RbLaCdS3 (Cmcm, no. 63) by r²SCAN+rVV10 => net spin moment 0.00 μB per atom
Sn4GeTe4Se (R3m, no. 160) by DFT (r2SCAN) => net spin moment 0.00 μB per atom
CsGdZnTe3 (Cmcm, no. 63) by DFT (r2SCAN) => net spin moment 0.00 μB per atom
TiTaSb (I4/mmm, no. 139) by DFT (LDA) => net spin moment 0.00 μB per atom
Hg8Zn7CrO16 (R-3m, no. 166) by r²SCANh (remark: the magnetic order is undecided) => net spin moment 0.00 μB per atom
Ti2ZnGe3 (Amm2) by DFT (r2SCAN) => net spin moment 0.00 μB per atom
ordered Zr0.5Ti0.5O2 (P2_12_12, no. 18) by DFT (r2SCAN) => net spin moment 0.00 μB per atom
MnCoAl5 (Cmcm) by DFT (r2SCAN) => net spin moment 0.00 μB per atom
MgFe2Sb2O9 (Pnma) by r²SCAN+U => net spin moment 0.00 μB per atom
HoPtGe (Pnma, no. 62) by DFT (r2SCAN) (remark: 4f moments left out) => net spin moment 0.00 μB per atom
Ba24CrSi7O40 (I-4m2) by r²SCAN0 (remark: the magnetic order is undecided) => net spin moment 0.03 μB per atom
Ca13Al14 (C2/m) by DFT (r2SCAN) => net spin moment 0.00 μB per atom
cubic tantalum monocarbide by DFT-PBEsol => net spin moment 0.00 μB per atom
parakeldyshite (Na2ZrSi2O7) (P-1, no. 2) by DFT (r2SCAN) => net spin moment 0.00 μB per atom
MgNb2O4 (Pbcm) by hybrid DFT (HSE06) => net spin moment 0.00 μB per atom
ZrTi2 (P6/mmm, no. 191) by DFT (r2SCAN) => net spin moment 0.00 μB per atom